Calculations on Gd3Ag2P4 (Pnnm) with PBE+U yield a calculated E_CBM − E_VBM over the mesh k-points only (may exceed the true E_g, taken as 0 if below 0.1 eV) of 0.00 eV.